Computed values

V2CrSr2O9 (space group #9) by PBE+U -> max. atomic spin moment ms 1.050 μ_B